DFT results

crystal, symmetry, theory, result
Sr2Nd4Y2Bi4O6Te, No. 139, "r²SCAN, from the optical spectrum", plasma energy of the free electrons 4.42 eV
niobium dioxide, No. 12, "r²SCAN, from the Fermi surface", mean plasma frequency 0.47 eV
Cs2Li2SnO4, P-1, HSE06, formation energy -1.7 eV/atom
PbSc2Te3Se, No. 62, r²SCAN, volume 29 Å³/atom